DFT results

Task: estimate the MACE-MPA-0 (machine-learned potential) result for Hf6Al2O (space group P-3m1, no. 164).
Answer: softest optical mode frequency at q = 0 (negative if unstable) 53.09 cm^-1